Simulation summary

Calculations on Ge1 O4 Si1 [No. 82] with DFT-r2SCAN yield an a-axis length of 4.961 Å and a unit-cell parameter c of 7.440 Å.
With DFT-r2SCAN, we obtain for a substitutional Ba impurity at the Cs site (Ba_Cs) in Cs1 H4 K1 Pd1 [No. 119] (1 in 4) an a-axis length of 6.014 Å, a unit-cell parameter c of 8.190 Å, a mean dopant–neighbour distance over the 8 closest atoms of 2.782 Å and a volume change per atom of -4.506 %.
Calculations on Cu substituting for Sn in Pb2SnSe2Te [P3m1] (1 in 4) with DFT-r2SCAN yield an a-axis length of 4.363 Å, a unit-cell parameter c of 10.85 Å, a mean dopant–neighbour distance over the 6 closest atoms of 2.861 Å and a volume change per atom of -2.283 %.
Calculations on Cu2 S2 Se2 Si1 Zn1 [No. 5] with DFT-PBEsol yield an a-axis length of 11.89 Å, a lattice parameter b of 5.339 Å and a unit-cell parameter c of 5.351 Å.